{"formula": "N vacancy with added 2 F near the interface of pseudomorphic Al0.25Ga0.75N on GaN(0001)", "case": "1.0 Å into the Al0.25Ga0.75N from interface 1, the Ga face, (0001), of GaN against Al0.25Ga0.75N", "xc": "r2SCAN meta-GGA", "remark": "one site in one model; not checked against measurements", "binding energy (positive if bound) relative to 2 separate atoms of interstitial F 4.5 Å into the Al0.25Ga0.75N (Fermi level at the VBM of GaN) [eV]": 8.98, "binding energy (positive if bound) relative to 2 separate atoms of interstitial F 4.5 Å into the Al0.25Ga0.75N (Fermi level at mid-gap of GaN) [eV]": 6.61, "binding energy (positive if bound) relative to 2 separate atoms of interstitial F 4.5 Å into the Al0.25Ga0.75N (Fermi level at the CBM of GaN) [eV]": 4.25}